Calculated properties

When AgNi2S3 [P-3m1] is calculated with r2SCAN, the free-carrier plasma frequency is 0.60 eV, the Fermi-surface rms average of v_F is 2.37 ×10⁵ m/s, the product of resistivity and mean free path is 358 ×10⁻¹⁶ Ω m², the minimum plasma frequency is 0.37 eV, the largest principal value of ω_p is 0.68 eV and the ρ × λ (best axis) is 285 ×10⁻¹⁶ Ω m².

When ordered V2Ga2.5Al0.5 [#83] is calculated with r2SCAN, the free-carrier plasma frequency is 2.75 eV, the Fermi-surface rms average of v_F is 2.95 ×10⁵ m/s, the product of resistivity and mean free path is 21.1 ×10⁻¹⁶ Ω m², the minimum plasma frequency is 2.48 eV, the largest principal value of ω_p is 3.22 eV and the ρ × λ (best axis) is 15.7 ×10⁻¹⁶ Ω m².

We ran r2SCAN on GaPtLa [#187] and found that its free-carrier plasma frequency is 4.63 eV, its Fermi-surface rms average of v_F is 5.64 ×10⁵ m/s, its product of resistivity and mean free path is 13.5 ×10⁻¹⁶ Ω m², its minimum plasma frequency is 4.34 eV, its largest principal value of ω_p is 4.76 eV and its ρ × λ (best axis) is 12.1 ×10⁻¹⁶ Ω m².

We ran r2SCAN on ZnRh2Ru [#123] and found that its free-carrier plasma frequency is 5.83 eV, its Fermi-surface rms average of v_F is 5.60 ×10⁵ m/s, its product of resistivity and mean free path is 8.56 ×10⁻¹⁶ Ω m², its minimum plasma frequency is 4.60 eV, its largest principal value of ω_p is 6.35 eV and its ρ × λ (best axis) is 7.34 ×10⁻¹⁶ Ω m².

When Pt3NiFe2 [#65] is calculated with r2SCAN, the free-carrier plasma frequency is 5.69 eV, the Fermi-surface rms average of v_F is 4.74 ×10⁵ m/s, the product of resistivity and mean free path is 11.0 ×10⁻¹⁶ Ω m², the minimum plasma frequency is 5.54 eV, the largest principal value of ω_p is 5.89 eV and the ρ × λ (best axis) is 9.09 ×10⁻¹⁶ Ω m².

We ran r2SCAN on GaRhY [#62] and found that its free-carrier plasma frequency is 3.65 eV, its Fermi-surface rms average of v_F is 4.06 ×10⁵ m/s, its product of resistivity and mean free path is 16.1 ×10⁻¹⁶ Ω m², its minimum plasma frequency is 1.91 eV, its largest principal value of ω_p is 4.85 eV and its ρ × λ (best axis) is 9.60 ×10⁻¹⁶ Ω m².

When Zn2Cu2NbTi2 [#12] is calculated with r2SCAN, the free-carrier plasma frequency is 2.74 eV, the Fermi-surface rms average of v_F is 2.76 ×10⁵ m/s, the product of resistivity and mean free path is 19.8 ×10⁻¹⁶ Ω m², the minimum plasma frequency is 1.83 eV, the largest principal value of ω_p is 3.15 eV and the ρ × λ (best axis) is 14.8 ×10⁻¹⁶ Ω m².

We ran r2SCAN on Pt3Ir [#129] and found that its free-carrier plasma frequency is 6.75 eV, its Fermi-surface rms average of v_F is 4.26 ×10⁵ m/s, its product of resistivity and mean free path is 5.23 ×10⁻¹⁶ Ω m², its minimum plasma frequency is 5.80 eV, its largest principal value of ω_p is 7.18 eV and its ρ × λ (best axis) is 4.59 ×10⁻¹⁶ Ω m².

We ran r2SCAN on ZnCoY2C [#123] and found that its free-carrier plasma frequency is 3.13 eV, its Fermi-surface rms average of v_F is 3.57 ×10⁵ m/s, its product of resistivity and mean free path is 19.1 ×10⁻¹⁶ Ω m², its minimum plasma frequency is 2.94 eV, its largest principal value of ω_p is 3.22 eV and its ρ × λ (best axis) is 18.6 ×10⁻¹⁶ Ω m².

When CsCu4Se3 [P4/mmm] is calculated with r2SCAN, the free-carrier plasma frequency is 2.10 eV, the Fermi-surface rms average of v_F is 2.80 ×10⁵ m/s, the product of resistivity and mean free path is 33.4 ×10⁻¹⁶ Ω m², the minimum plasma frequency is 0.89 eV, the largest principal value of ω_p is 2.49 eV and the ρ × λ (best axis) is 24.3 ×10⁻¹⁶ Ω m².

When NbTaCSe2 [#156] is calculated with r2SCAN+rVV10, the free-carrier plasma frequency is 3.15 eV, the Fermi-surface rms average of v_F is 6.14 ×10⁵ m/s, the product of resistivity and mean free path is 31.6 ×10⁻¹⁶ Ω m², the minimum plasma frequency is 0.76 eV, the largest principal value of ω_p is 3.82 eV and the ρ × λ (best axis) is 21.6 ×10⁻¹⁶ Ω m².

We ran r2SCAN on InAuAg4 [#12] and found that its free-carrier plasma frequency is 7.93 eV, its Fermi-surface rms average of v_F is 12.6 ×10⁵ m/s, its product of resistivity and mean free path is 10.2 ×10⁻¹⁶ Ω m², its minimum plasma frequency is 7.75 eV, its largest principal value of ω_p is 8.17 eV and its ρ × λ (best axis) is 9.94 ×10⁻¹⁶ Ω m².

When AlPt9Hf2 [#123] is calculated with r2SCAN, the free-carrier plasma frequency is 2.80 eV, the Fermi-surface rms average of v_F is 3.81 ×10⁵ m/s, the product of resistivity and mean free path is 27.0 ×10⁻¹⁶ Ω m², the minimum plasma frequency is 2.41 eV, the largest principal value of ω_p is 2.98 eV and the ρ × λ (best axis) is 24.3 ×10⁻¹⁶ Ω m².

We ran r2SCAN on Rh5Cr2Mo [#139] and found that its free-carrier plasma frequency is 5.71 eV, its Fermi-surface rms average of v_F is 4.37 ×10⁵ m/s, its product of resistivity and mean free path is 7.08 ×10⁻¹⁶ Ω m², its minimum plasma frequency is 5.63 eV, its largest principal value of ω_p is 5.87 eV and its ρ × λ (best axis) is 7.07 ×10⁻¹⁶ Ω m².

When Sn2Ir2Ba [#139] is calculated with r2SCAN, the free-carrier plasma frequency is 4.47 eV, the Fermi-surface rms average of v_F is 4.50 ×10⁵ m/s, the product of resistivity and mean free path is 12.1 ×10⁻¹⁶ Ω m², the minimum plasma frequency is 4.39 eV, the largest principal value of ω_p is 4.61 eV and the ρ × λ (best axis) is 11.7 ×10⁻¹⁶ Ω m².

We ran r2SCAN on PtRuYGe2 [#119] and found that its free-carrier plasma frequency is 4.13 eV, its Fermi-surface rms average of v_F is 5.33 ×10⁵ m/s, its product of resistivity and mean free path is 17.5 ×10⁻¹⁶ Ω m², its minimum plasma frequency is 3.47 eV, its largest principal value of ω_p is 5.21 eV and its ρ × λ (best axis) is 12.1 ×10⁻¹⁶ Ω m².

When Pd4In3Al [R3] is calculated with r2SCAN, the free-carrier plasma frequency is 5.00 eV, the Fermi-surface rms average of v_F is 7.27 ×10⁵ m/s, the product of resistivity and mean free path is 15.0 ×10⁻¹⁶ Ω m², the minimum plasma frequency is 5.00 eV, the largest principal value of ω_p is 5.01 eV and the ρ × λ (best axis) is 14.9 ×10⁻¹⁶ Ω m².

We ran r2SCAN on Mg3HfZr [P63mc] and found that its free-carrier plasma frequency is 3.64 eV, its Fermi-surface rms average of v_F is 4.26 ×10⁵ m/s, its product of resistivity and mean free path is 17.2 ×10⁻¹⁶ Ω m², its minimum plasma frequency is 2.54 eV, its largest principal value of ω_p is 4.08 eV and its ρ × λ (best axis) is 13.9 ×10⁻¹⁶ Ω m².

When CoFe2P [#82] is calculated with r2SCAN, the free-carrier plasma frequency is 2.18 eV, the Fermi-surface rms average of v_F is 1.78 ×10⁵ m/s, the product of resistivity and mean free path is 27.2 ×10⁻¹⁶ Ω m², the minimum plasma frequency is 1.84 eV, the largest principal value of ω_p is 2.74 eV and the ρ × λ (best axis) is 19.0 ×10⁻¹⁶ Ω m².

We ran r2SCAN on Sn3In3La2 [#47] and found that its free-carrier plasma frequency is 5.43 eV, its Fermi-surface rms average of v_F is 8.38 ×10⁵ m/s, its product of resistivity and mean free path is 15.1 ×10⁻¹⁶ Ω m², its minimum plasma frequency is 5.28 eV, its largest principal value of ω_p is 5.55 eV and its ρ × λ (best axis) is 14.3 ×10⁻¹⁶ Ω m².

We ran r2SCAN on ScTi2Sb [Cmcm] and found that its free-carrier plasma frequency is 2.38 eV, its Fermi-surface rms average of v_F is 2.20 ×10⁵ m/s, its product of resistivity and mean free path is 20.8 ×10⁻¹⁶ Ω m², its minimum plasma frequency is 2.10 eV, its largest principal value of ω_p is 2.64 eV and its ρ × λ (best axis) is 16.7 ×10⁻¹⁶ Ω m².

We ran r2SCAN on FeCu5Ga2 [P4/mmm] and found that its free-carrier plasma frequency is 6.76 eV, its Fermi-surface rms average of v_F is 7.62 ×10⁵ m/s, its product of resistivity and mean free path is 9.97 ×10⁻¹⁶ Ω m², its minimum plasma frequency is 6.27 eV, its largest principal value of ω_p is 7.00 eV and its ρ × λ (best axis) is 8.90 ×10⁻¹⁶ Ω m².

We ran r2SCAN on In5MgS8 [#216] and found that its free-carrier plasma frequency is 2.81 eV, its Fermi-surface rms average of v_F is 5.89 ×10⁵ m/s and its product of resistivity and mean free path is 37.5 ×10⁻¹⁶ Ω m².

We ran r2SCAN on UAu2 [P6/mmm] and found that its free-carrier plasma frequency is 2.80 eV, its Fermi-surface rms average of v_F is 4.04 ×10⁵ m/s, its product of resistivity and mean free path is 30.7 ×10⁻¹⁶ Ω m², its minimum plasma frequency is 2.39 eV, its largest principal value of ω_p is 3.47 eV and its ρ × λ (best axis) is 20.4 ×10⁻¹⁶ Ω m².

We ran r2SCAN+rVV10 on AuAg8Te6 [#148] and found that its free-carrier plasma frequency is 2.70 eV, its Fermi-surface rms average of v_F is 4.27 ×10⁵ m/s, its product of resistivity and mean free path is 30.4 ×10⁻¹⁶ Ω m², its minimum plasma frequency is 0.85 eV, its largest principal value of ω_p is 3.25 eV and its ρ × λ (best axis) is 21.0 ×10⁻¹⁶ Ω m².

When Nb5Mo4Rh [P4/mmm] is calculated with r2SCAN, the free-carrier plasma frequency is 4.87 eV, the Fermi-surface rms average of v_F is 5.23 ×10⁵ m/s, the product of resistivity and mean free path is 11.9 ×10⁻¹⁶ Ω m², the minimum plasma frequency is 4.00 eV, the largest principal value of ω_p is 5.25 eV and the ρ × λ (best axis) is 10.2 ×10⁻¹⁶ Ω m².

We ran r2SCAN on Ti6IrAl [Amm2] and found that its free-carrier plasma frequency is 1.23 eV, its Fermi-surface rms average of v_F is 1.40 ×10⁵ m/s, its product of resistivity and mean free path is 51.1 ×10⁻¹⁶ Ω m², its minimum plasma frequency is 1.07 eV, its largest principal value of ω_p is 1.44 eV and its ρ × λ (best axis) is 39.1 ×10⁻¹⁶ Ω m².

When Rh4NiV4 [#139] is calculated with r2SCAN, the free-carrier plasma frequency is 2.43 eV, the Fermi-surface rms average of v_F is 1.69 ×10⁵ m/s, the product of resistivity and mean free path is 15.7 ×10⁻¹⁶ Ω m², the minimum plasma frequency is 2.21 eV, the largest principal value of ω_p is 2.82 eV and the ρ × λ (best axis) is 12.0 ×10⁻¹⁶ Ω m².

We ran r2SCAN on CoFe2MnP2 [#26] and found that its free-carrier plasma frequency is 1.54 eV, its Fermi-surface rms average of v_F is 2.48 ×10⁵ m/s, its product of resistivity and mean free path is 56.7 ×10⁻¹⁶ Ω m², its minimum plasma frequency is 1.39 eV, its largest principal value of ω_p is 1.73 eV and its ρ × λ (best axis) is 43.9 ×10⁻¹⁶ Ω m².

When double perovskite IrFeSr2O6 [#12] is calculated with r2SCAN+U, the free-carrier plasma frequency is 2.52 eV, the Fermi-surface rms average of v_F is 3.62 ×10⁵ m/s, the product of resistivity and mean free path is 29.4 ×10⁻¹⁶ Ω m², the minimum plasma frequency is 2.48 eV, the largest principal value of ω_p is 2.54 eV and the ρ × λ (best axis) is 29.2 ×10⁻¹⁶ Ω m².

We ran r2SCAN on Sc4NiZnGa2 [R-3m] and found that its free-carrier plasma frequency is 3.29 eV, its Fermi-surface rms average of v_F is 4.00 ×10⁵ m/s, its product of resistivity and mean free path is 19.3 ×10⁻¹⁶ Ω m², its minimum plasma frequency is 3.22 eV, its largest principal value of ω_p is 3.42 eV and its ρ × λ (best axis) is 18.1 ×10⁻¹⁶ Ω m².

When Ta2Co3S8 [#55] is calculated with r2SCAN, the free-carrier plasma frequency is 0.96 eV, the Fermi-surface rms average of v_F is 1.78 ×10⁵ m/s, the product of resistivity and mean free path is 101 ×10⁻¹⁶ Ω m², the minimum plasma frequency is 0.52 eV, the largest principal value of ω_p is 1.46 eV and the ρ × λ (best axis) is 47.0 ×10⁻¹⁶ Ω m².